RPBE//r²SCAN+rVV10 gives the etch step (*O)3Si(OH) + HF(g) → (*O)2SiF(OH) + *OH (HF breaking the Si-O back bond, with a neighbouring group of the surface as the proton's relay) on amorphous SiO₂ surface with an OH density of 4.1 nm⁻² (at a site where one Si atom starts bonded to O at 1.60, O at 1.63, O at 1.64, O at 1.64 Å, 1.45 nm² cell) (remark: r2SCAN+rVV10 missed its lab check on barriers; a higher saddle may lie on the way; a lower path may exist; one patch of a glass that a learned potential made; one site of one small amorphous model; the saddle covers only a later part of the step; the saddle covers only part of the step; the surface is metastable, as it has a lower form) a transition-state energy relative to the final state, E_TS − E_FS of 1.95 eV.